## NiTi11O24 [Pmmm]
r²SCAN+U results
calculated energy gap: 0.35 eV

## ThOs<sub>2</sub>P<sub>2</sub> (thorium osmium phosphide) [Pnma]
hybrid DFT (HSE06) results
calculated energy gap: 0.61 eV

## Mg<sub>4</sub>Fe<sub>8</sub>(SO<sub>4</sub>)<sub>7</sub>(SeO<sub>4</sub>)F<sub>8</sub> [P1]
r²SCAN+U results
calculated energy gap: 2.84 eV

## GaAl<sub>2</sub>Te<sub>3</sub> (gallium aluminum telluride) [C2/m]
HSE06+D3 results
calculated energy gap: 1.04 eV